DFT results

Calculations on Ga₂B₄As₃Sb₃ (space group P3m1) ((0001) plane strained biaxially by -1%) with r2SCAN yield a lattice parameter a of 3.716 Å, a lattice parameter c of 18.61 Å, a density ρ of 5.764 g/cm^3, a ⟨dNN⟩ of 2.226 Å, a shortest bond length from B to its first coordination sphere of 2.069 Å and a maximum first-shell bond length around boron of 2.278 Å. Calculations on MnRu₂Sn (space group P4/mmm) with r2SCAN yield a lattice parameter a of 4.363 Å, a lattice parameter c of 3.151 Å, a density ρ of 10.40 g/cm^3, a ⟨dNN⟩ of 2.691 Å and an average distance from Ru to its 14 nearest neighbors of 2.870 Å. Calculations on Ra3SrS4 (space group Cmmm) with r2SCAN yield a lattice parameter a of 9.185 Å, a b of 12.97 Å, a lattice parameter c of 4.584 Å, a density ρ of 5.437 g/cm^3 and a ⟨dNN⟩ of 3.196 Å. With r2SCAN+rVV10, we obtain for Fe₂Ga₂S₅ (space group P3̄m1) ([112̄0] axis strained uniaxially by +2.4%) (remark: not the ground state) a lattice parameter a of 3.610 Å, a lattice parameter c of 15.01 Å, a density ρ of 3.962 g/cm^3, a ⟨dNN⟩ of 2.313 Å, a shortest bond length from Ga to its first coordination sphere of 2.198 Å and a maximum first-shell bond length around gallium of 2.344 Å.